Calculated properties

We ran HISS on an oxygen–zirconium divacancy (VO–VZr) in HfZrO4 (hafnium zirconate) in Pc (O site, CN = 1 Hf + 2 Zr, ⟨d⟩ = 2.11 Å, M = 0 μB (q = 0) and 1 μB (q = -1)) (remark: one charge is never the lowest (negative U); from an extrapolated curve; such values missed their lab check) and found that its Franck–Condon shift d_FC in charge state 0, from the geometry of charge state -1 is 3.45 eV. When a defect pair of a scandium-on-silicon substitution and a carbon monovacancy (ScSi–VC) in 4H-carborundum (C_h–Si_k site pair, total magnetization 0 μ_B (q = -1) and 1 μ_B (q = -2)) is calculated with DD-r2SCAN (remark: the spin is unsure; a lower electronic state was found; such values missed their lab check), the Franck–Condon shift d_FC in charge state -1, from the geometry of charge state -2 is 0.49 eV, the HR factor, q = -1, starting at the q = -2 geometry is 9.9, the energy of the effective phonon mode at charge -1, 1D configuration coordinate for the -1/-2 transition is 44 meV, the Franck–Condon shift d_FC in charge state -2, from the geometry of charge state -1 is 0.50 eV, the HR factor, q = -2, starting at the q = -1 geometry is 9.7 and the energy of the effective phonon mode at charge -2, 1D configuration coordinate for the -1/-2 transition is 46 meV. When a defect pair of a nitrogen-on-arsenic substitution and an arsenic monovacancy (NAs–VAs) in ZB gallium monoarsenide (N↑ − N↓ equivalent to 1 μB at q = 0 and 0 μB at q = -1, higher-lying local minimum at q = 0) is calculated with r2SCAN (remark: one charge is never the lowest (negative U); such values missed their lab check), the Franck–Condon shift d_FC in charge state -1, from the geometry of charge state 0 is 0.53 eV. We ran r2SCAN on B on Al's site next to a vacancy of N in wurtzite AlN in P63mc (net spin 1 μB at charge +2 and 0 μB at charge +1) (remark: such values missed their lab check) and found that its Franck–Condon shift d_FC in charge state +2, from the geometry of charge state +1 is 1.04 eV, its HR factor, q = +2, starting at the q = +1 geometry is 26, its energy of the effective phonon mode at charge +2, 1D configuration coordinate for the +2/+1 transition is 35 meV, its Franck–Condon shift d_FC in charge state +1, from the geometry of charge state +2 is 1.15 eV, its HR factor, q = +1, starting at the q = +2 geometry is 24 and its energy of the effective phonon mode at charge +1, 1D configuration coordinate for the +2/+1 transition is 43 meV. When a vanadium-on-zirconium substitution in m-zirconium(IV) oxide (spin-polarized, total moment 2 μB at charge state -1 and 3 μB at charge state -2) is calculated with DD-r2SCAN (remark: such values missed their lab check), the Franck–Condon shift d_FC in charge state -1, from the geometry of charge state -2 is 1.08 eV, the HR factor, q = -1, starting at the q = -2 geometry is 22, the energy of the effective phonon mode at charge -1, 1D configuration coordinate for the -1/-2 transition is 42 meV, the Franck–Condon shift d_FC in charge state -2, from the geometry of charge state -1 is 1.12 eV, the HR factor, q = -2, starting at the q = -1 geometry is 25 and the energy of the effective phonon mode at charge -2, 1D configuration coordinate for the -1/-2 transition is 39 meV. We ran r2SCAN on a vacancy of Ge in α-quartz GeO2 in P3121 (net spin 0 μB at charge 0 and 1 μB at charge -1, in a metastable form at charge -1) (remark: one charge is never the lowest (negative U); such values missed their lab check) and found that its Franck–Condon shift d_FC in charge state 0, from the geometry of charge state -1 is 1.72 eV, its HR factor, q = 0, starting at the q = -1 geometry is 75, its energy of the effective phonon mode at charge 0, 1D configuration coordinate for the 0/-1 transition is 20 meV, its energy of the effective phonon mode at charge -1, 1D configuration coordinate for the 0/-1 transition is 16 meV and its PL FWHM (0 K, hole capture, initial charge -1) is 0.48 eV. When an antimony-on-yttrium substitution (SbY) in cubic yttrium sesquioxide (yttrium site having 6 oxygen neighbours, mean distance 2.28 Å, excess of spin-up over spin-down worth 0 μB at charge 0 and 1 μB at charge -1, charge -1 relaxed to a metastable form) is calculated with HSE06 (remark: one charge is never the lowest (negative U); such values missed their lab check), the Franck–Condon shift d_FC in charge state 0, from the geometry of charge state -1 is 1.82 eV, the HR factor, q = 0, starting at the q = -1 geometry is 77, the energy of the effective phonon mode at charge 0, 1D configuration coordinate for the 0/-1 transition is 21 meV and the energy of the effective phonon mode at charge -1, 1D configuration coordinate for the 0/-1 transition is 21 meV. When Ta on Al's site in alpha-Al2O3 in R-3c (net spin 1 μB at charge +1 and 2 μB at charge 0) is calculated with r2SCAN (remark: such values missed their lab check), the Franck–Condon shift d_FC in charge state +1, from the geometry of charge state 0 is 1.15 eV, the HR factor, q = +1, starting at the q = 0 geometry is 15, the energy of the effective phonon mode at charge +1, 1D configuration coordinate for the +1/0 transition is 67 meV, the Franck–Condon shift d_FC in charge state 0, from the geometry of charge state +1 is 1.17 eV, the HR factor, q = 0, starting at the q = +1 geometry is 16 and the energy of the effective phonon mode at charge 0, 1D configuration coordinate for the +1/0 transition is 64 meV. When a chromium-on-titanium substitution (CrTi) in rutile titanium(IV) oxide (spin-polarized, total moment 1 μB at charge state +1 and 2 μB at charge state 0) is calculated with HISS (remark: depends on the cell's size; such values missed their lab check), the Franck–Condon shift d_FC in charge state +1, from the geometry of charge state 0 is 1.10 eV, the HR factor, q = +1, starting at the q = 0 geometry is 23, the energy of the effective phonon mode at charge +1, 1D configuration coordinate for the +1/0 transition is 42 meV, the Franck–Condon shift d_FC in charge state 0, from the geometry of charge state +1 is 1.22 eV, the HR factor, q = 0, starting at the q = +1 geometry is 30 and the energy of the effective phonon mode at charge 0, 1D configuration coordinate for the +1/0 transition is 35 meV. When a defect pair of a lithium-on-gallium substitution and a fluorine interstitial (Li_Ga–F_i) in hexagonal gallium mononitride (spin-polarized, total moment 1 μB at charge state 0 and 0 μB at charge state -1) is calculated with HISS (remark: the same atoms are lower as another defect; such values missed their lab check), the Franck–Condon shift d_FC in charge state 0, from the geometry of charge state -1 is 0.86 eV, the HR factor, q = 0, starting at the q = -1 geometry is 22, the energy of the effective phonon mode at charge 0, 1D configuration coordinate for the 0/-1 transition is 35 meV, the Franck–Condon shift d_FC in charge state -1, from the geometry of charge state 0 is 0.91 eV, the HR factor, q = -1, starting at the q = 0 geometry is 21 and the energy of the effective phonon mode at charge -1, 1D configuration coordinate for the 0/-1 transition is 39 meV. We ran DD-r2SCAN on a defect pair of an aluminum-on-zinc substitution and a zinc monovacancy (AlZn–VZn) in InGaZnO4 (indium gallium zinc oxide) in P2/m (ordered cation arrangement, net magnetization 1 μB (q = 0), 0 μB (q = -1)) (remark: one charge is never the lowest (negative U); such values missed their lab check) and found that its Franck–Condon shift d_FC in charge state 0, from the geometry of charge state -1 is 1.09 eV, its HR factor, q = 0, starting at the q = -1 geometry is 40, its energy of the effective phonon mode at charge 0, 1D configuration coordinate for the 0/-1 transition is 23 meV, its Franck–Condon shift d_FC in charge state -1, from the geometry of charge state 0 is 1.55 eV, its HR factor, q = -1, starting at the q = 0 geometry is 43 and its energy of the effective phonon mode at charge -1, 1D configuration coordinate for the 0/-1 transition is 33 meV. We ran HSE06 on Al on Hf's site next to Al on Hf's site in monoclinic HfO2 in P21/c (net spin 2 μB at charge +2 and 1 μB at charge +1) (remark: the same atoms are lower as another defect; from an extrapolated curve; such values missed their lab check) and found that its Franck–Condon shift d_FC in charge state +2, from the geometry of charge state +1 is 1.28 eV and its HR factor, q = +2, starting at the q = +1 geometry is 37. We ran HISS on Al on Si's site next to C on Si's site in beta-Si3N4 in P63/m (net spin 0 μB at charge -1 and 1 μB at charge -2) (remark: the pair isn't bound at some charges; such values missed their lab check) and found that its Franck–Condon shift d_FC in charge state -1, from the geometry of charge state -2 is 1.35 eV, its HR factor, q = -1, starting at the q = -2 geometry is 18, its energy of the effective phonon mode at charge -1, 1D configuration coordinate for the -1/-2 transition is 70 meV, its energy of the effective phonon mode at charge -2, 1D configuration coordinate for the -1/-2 transition is 42 meV and its PL FWHM (0 K, hole capture, initial charge -2) is 0.44 eV. When a defect pair of substitutional bismuth and substitutional phosphorus (BiGe–PGe) in diamond-cubic germanium (spin-polarized, total moment 0 μB at charge state +2 and 1 μB at charge state +1) is calculated with HISS (remark: one charge is never the lowest (negative U); the pair isn't bound at some charges; such values missed their lab check), the Franck–Condon shift d_FC in charge state +2, from the geometry of charge state +1 is 0.27 eV, the HR factor, q = +2, starting at the q = +1 geometry is 15, the energy of the effective phonon mode at charge +2, 1D configuration coordinate for the +2/+1 transition is 17 meV, the energy of the effective phonon mode at charge +1, 1D configuration coordinate for the +2/+1 transition is 13 meV and the PL FWHM (0 K, hole capture, initial charge +1) is 0.17 eV. We ran HISS on a cobalt-on-zinc substitution (CoZn) in sphalerite zinc telluride (spin-polarized, total moment 3 μB at charge state 0 and 2 μB at charge state -1) (remark: such values missed their lab check) and found that its Franck–Condon shift d_FC in charge state 0, from the geometry of charge state -1 is 0.16 eV, its HR factor, q = 0, starting at the q = -1 geometry is 11, its energy of the effective phonon mode at charge 0, 1D configuration coordinate for the 0/-1 transition is 13 meV, its Franck–Condon shift d_FC in charge state -1, from the geometry of charge state 0 is 0.16 eV, its HR factor, q = -1, starting at the q = 0 geometry is 11 and its energy of the effective phonon mode at charge -1, 1D configuration coordinate for the 0/-1 transition is 13 meV. We ran HISS on a calcium-on-tin substitution (CaSn) in tetragonal rutile tin(IV) oxide (spin-polarized, total moment 1 μB at charge state -1 and 0 μB at charge state -2) (remark: such values missed their lab check) and found that its Franck–Condon shift d_FC in charge state -1, from the geometry of charge state -2 is 1.34 eV, its HR factor, q = -1, starting at the q = -2 geometry is 41, its energy of the effective phonon mode at charge -1, 1D configuration coordinate for the -1/-2 transition is 28 meV, its Franck–Condon shift d_FC in charge state -2, from the geometry of charge state -1 is 1.43 eV, its HR factor, q = -2, starting at the q = -1 geometry is 39 and its energy of the effective phonon mode at charge -2, 1D configuration coordinate for the -1/-2 transition is 32 meV. We ran HSE06 on a nickel-on-hafnium substitution (NiHf) in HfSiO4 (hafnium(IV) silicate) in I41/amd (spin-polarized, total moment 2 μB at charge state -2 and 1 μB at charge state -3) (remark: such values missed their lab check) and found that its Franck–Condon shift d_FC in charge state -2, from the geometry of charge state -3 is 1.05 eV, its HR factor, q = -2, starting at the q = -3 geometry is 24, its energy of the effective phonon mode at charge -2, 1D configuration coordinate for the -2/-3 transition is 36 meV, its Franck–Condon shift d_FC in charge state -3, from the geometry of charge state -2 is 1.15 eV, its HR factor, q = -3, starting at the q = -2 geometry is 35 and its energy of the effective phonon mode at charge -3, 1D configuration coordinate for the -2/-3 transition is 27 meV. We ran HSE06 on a lead-on-magnesium substitution (PbMg) in B1 magnesium monoxide (spin-polarized, total moment 0 μB at charge state +2 and 1 μB at charge state +1) (remark: such values missed their lab check) and found that its Franck–Condon shift d_FC in charge state +2, from the geometry of charge state +1 is 1.40 eV, its HR factor, q = +2, starting at the q = +1 geometry is 17, its energy of the effective phonon mode at charge +2, 1D configuration coordinate for the +2/+1 transition is 80 meV, its Franck–Condon shift d_FC in charge state +1, from the geometry of charge state +2 is 1.49 eV, its HR factor, q = +1, starting at the q = +2 geometry is 18 and its energy of the effective phonon mode at charge +1, 1D configuration coordinate for the +2/+1 transition is 80 meV. We ran DD-r2SCAN on a hydrogen interstitial (H_i) in zinc-blende ZnSe in F-43m (spin-polarized, total moment 0 μB at charge state +1 and 1 μB at charge state 0) (remark: a lower electronic state was found; one charge is never the lowest (negative U); from an extrapolated curve; such values missed their lab check) and found that its Franck–Condon shift d_FC in charge state 0, from the geometry of charge state +1 is 1.52 eV. We ran HSE06 on a defect pair of substitutional sulfur and a fluorine interstitial (S_Si–F_i) in elemental silicon-I (spin-polarized, total moment 0 μB at charge state +1 and 1 μB at charge state 0) (remark: it has rearranged away from the named sites; depends on the cell's size; such values missed their lab check) and found that its Franck–Condon shift d_FC in charge state +1, from the geometry of charge state 0 is 0.02 eV, its HR factor, q = +1, starting at the q = 0 geometry is 0.46, its energy of the effective phonon mode at charge +1, 1D configuration coordinate for the +1/0 transition is 33 meV, its Franck–Condon shift d_FC in charge state 0, from the geometry of charge state +1 is 0.01 eV, its HR factor, q = 0, starting at the q = +1 geometry is 0.44 and its energy of the effective phonon mode at charge 0, 1D configuration coordinate for the +1/0 transition is 32 meV. We ran HSE06 on a hydrogen interstitial (H_i) in c-boron nitride (N↑ − N↓ equivalent to 1 μB at q = 0 and 0 μB at q = -1, higher-lying local minimum at q = 0) (remark: such values missed their lab check) and found that its Franck–Condon shift d_FC in charge state 0, from the geometry of charge state -1 is 1.80 eV, its HR factor, q = 0, starting at the q = -1 geometry is 16, its energy of the effective phonon mode at charge 0, 1D configuration coordinate for the 0/-1 transition is 108 meV, its Franck–Condon shift d_FC in charge state -1, from the geometry of charge state 0 is 1.12 eV, its HR factor, q = -1, starting at the q = 0 geometry is 11 and its energy of the effective phonon mode at charge -1, 1D configuration coordinate for the 0/-1 transition is 99 meV. We ran HISS on a vacancy of Ti in tetragonal SrTiO3 in I4/mcm (net spin 0 μB at charge -2 and 1 μB at charge -3, in a metastable form at charge -2) (remark: one charge is never the lowest (negative U); depends on the cell's size; may include a distortion of the host itself; from an extrapolated curve; such values missed their lab check) and found that its Franck–Condon shift d_FC in charge state -2, from the geometry of charge state -3 is 3.81 eV and its Franck–Condon shift d_FC in charge state -3, from the geometry of charge state -2 is 4.57 eV. When a defect pair of a sulfur-on-oxygen substitution and a tin-on-silicon substitution (SO–SnSi) in α-quartz silicon(IV) oxide (spin-polarized, total moment 0 μB at charge state 0 and 1 μB at charge state -1) is calculated with HSE06 (remark: such values missed their lab check), the Franck–Condon shift d_FC in charge state 0, from the geometry of charge state -1 is 1.83 eV and the Franck–Condon shift d_FC in charge state -1, from the geometry of charge state 0 is 1.70 eV. When Zn on Ga's site in beta-Ga2O3 in C2/m (on the Ga site with 4 O neighbours at a mean 1.84 Å, net spin 2 μB at charge +1 and 1 μB at charge 0, in a metastable form at charge 0) is calculated with DD-r2SCAN (remark: such values missed their lab check), the Franck–Condon shift d_FC in charge state +1, from the geometry of charge state 0 is 1.19 eV, the HR factor, q = +1, starting at the q = 0 geometry is 31, the energy of the effective phonon mode at charge +1, 1D configuration coordinate for the +1/0 transition is 32 meV, the Franck–Condon shift d_FC in charge state 0, from the geometry of charge state +1 is 1.44 eV, the HR factor, q = 0, starting at the q = +1 geometry is 34 and the energy of the effective phonon mode at charge 0, 1D configuration coordinate for the +1/0 transition is 38 meV. We ran DD-r2SCAN on a tantalum-on-indium substitution (TaIn) in zinc-blende indium monophosphide (spin-polarized, total moment 1 μB at charge state +1 and 2 μB at charge state 0) (remark: such values missed their lab check) and found that its Franck–Condon shift d_FC in charge state +1, from the geometry of charge state 0 is 0.13 eV, its HR factor, q = +1, starting at the q = 0 geometry is 5.5, its energy of the effective phonon mode at charge +1, 1D configuration coordinate for the +1/0 transition is 20 meV, its Franck–Condon shift d_FC in charge state 0, from the geometry of charge state +1 is 0.13 eV, its HR factor, q = 0, starting at the q = +1 geometry is 5.5 and its energy of the effective phonon mode at charge 0, 1D configuration coordinate for the +1/0 transition is 21 meV. We ran DD-r2SCAN on an iron-on-lanthanum substitution (FeLa) in hexagonal lanthanum sesquioxide (spin-polarized, total moment 5 μB at charge state 0 and 4 μB at charge state -1) (remark: such values missed their lab check) and found that its Franck–Condon shift d_FC in charge state 0, from the geometry of charge state -1 is 1.88 eV and its Franck–Condon shift d_FC in charge state -1, from the geometry of charge state 0 is 1.35 eV. When a hydrogen interstitial (H_i) in cuprite (red copper oxide) (N↑ − N↓ equivalent to 1 μB at q = 0 and 0 μB at q = -1, higher-lying local minimum at q = 0) is calculated with HISS (remark: such values missed their lab check), the Franck–Condon shift d_FC in charge state 0, from the geometry of charge state -1 is 0.50 eV and the Franck–Condon shift d_FC in charge state -1, from the geometry of charge state 0 is 0.36 eV. We ran DD-r2SCAN on a vacancy of Zn next to interstitial H in wurtzite ZnO in P63mc (net spin 1 μB at charge 0 and 0 μB at charge -1) (remark: such values missed their lab check) and found that its Franck–Condon shift d_FC in charge state 0, from the geometry of charge state -1 is 0.73 eV, its HR factor, q = 0, starting at the q = -1 geometry is 24, its energy of the effective phonon mode at charge 0, 1D configuration coordinate for the 0/-1 transition is 25 meV, its Franck–Condon shift d_FC in charge state -1, from the geometry of charge state 0 is 0.99 eV, its HR factor, q = -1, starting at the q = 0 geometry is 29 and its energy of the effective phonon mode at charge -1, 1D configuration coordinate for the 0/-1 transition is 30 meV. When an oxygen monovacancy (VO) in rhombohedral lanthanum aluminium oxide in R-3c (spin-polarized, total moment 0 μB at charge state +2 and 1 μB at charge state +1) is calculated with DD-r2SCAN (remark: such values missed their lab check), the Franck–Condon shift d_FC in charge state +2, from the geometry of charge state +1 is 1.25 eV, the HR factor, q = +2, starting at the q = +1 geometry is 32, the energy of the effective phonon mode at charge +2, 1D configuration coordinate for the +2/+1 transition is 33 meV, the Franck–Condon shift d_FC in charge state +1, from the geometry of charge state +2 is 1.28 eV, the HR factor, q = +1, starting at the q = +2 geometry is 33 and the energy of the effective phonon mode at charge +1, 1D configuration coordinate for the +2/+1 transition is 34 meV. We ran HISS on a carbon-on-oxygen substitution (CO) in bixbyite diindium trioxide in Ia-3 (spin-polarized, total moment 0 μB at charge state +6 and 1 μB at charge state +5) (remark: it has rearranged away from the named sites; one charge is never the lowest (negative U); an unsure charge correction; from an extrapolated curve; such values missed their lab check) and found that its Franck–Condon shift d_FC in charge state +5, from the geometry of charge state +6 is 0.78 eV and its HR factor, q = +5, starting at the q = +6 geometry is 33. When Sb on Ga's site in zinc-blende GaSb in F-43m (net spin 1 μB at charge +1 and 0 μB at charge 0) is calculated with r2SCAN (remark: one charge would lose its carrier to a band; such values missed their lab check), the Franck–Condon shift d_FC in charge state +1, from the geometry of charge state 0 is 0.04 eV, the HR factor, q = +1, starting at the q = 0 geometry is 3.9, the energy of the effective phonon mode at charge +1, 1D configuration coordinate for the +1/0 transition is 10 meV, the Franck–Condon shift d_FC in charge state 0, from the geometry of charge state +1 is 0.04 eV, the HR factor, q = 0, starting at the q = +1 geometry is 3.5 and the energy of the effective phonon mode at charge 0, 1D configuration coordinate for the +1/0 transition is 10 meV. When a calcium-on-aluminum substitution (CaAl) in AlSb (aluminium antimonide) in F-43m is calculated with DD-RSH-CAM (remark: a charge may not be stable; unreliable, as a larger cell changes the relaxation energy greatly; this method missed its lab check on levels), the Franck–Condon relaxation energy on electron trapping by the 0 charge state is 0.32 eV and the ⟨ħω⟩ (e⁻ capture, initial q = 0) is 19 meV.